DFT results

At the DFT (r2SCAN) level, the (001) surface of Ni-Al compound Ni3Al4 (C2/m) (13.7-Å-thick slab) (remark: doubtful) shows a density of states within about 0.2 eV of the Fermi level of 0.491 states/eV per atom.

At the DFT (r2SCAN) level, the (001) surface of Si (C2/m) (hydrogen-terminated film, 17.3 Å thick) shows an electron affinity of 4.05 eV.

At the DFT (r2SCAN) level, a Cd dopant on a Na site in sodium yttrium sulfide (NaYS2) (R-3m) (with 14.3% cadmium) shows a lattice constant a of 3.954 Å, a lattice constant c of 19.84 Å, a mean distance from the doped site to its 6 nearest neighbours of 2.839 Å and a change in volume per atom of -0.787 %.

According to DFT (PBEsol), a (110) slab of Na-Bi compound NaBi (parent-cubic {100} orientation, with a thickness of about 14 Å) has a work function of 3.15 eV.